Simulation summary

r2SCAN on HSE06 geometries predicts that the Sc–Mg complex (Sc_{Si}–Mg_{Si}) in 4H-SiC (space group P6₃mc) (4H polytype, charge -1, spin 1, on the hexagonal site of Si and the quasi-cubic site of Si, about C1 symmetry, nucleus: Si with 4 C at 1.80 to 1.89 Å, 1.8 Å from the atom with the most spin) (remark: the ground state is unsure) has an integrated spin magnetization in the atom's Voronoi volume of 0.002 electrons. r2SCAN on HSE06 geometries predicts that the In–Al complex (In_{Hf}–Al_{Hf}) in monoclinic HfO₂ (space group P2₁/c) (charge -1, spin 1/2, about C1 symmetry, nucleus: Hf with 7 O at 2.07 to 2.21 Å, 3.13 Å from the atom with the most spin) (remark: this charge is never the stable one) has an integrated spin magnetization in the atom's Voronoi volume of -0.004 electrons.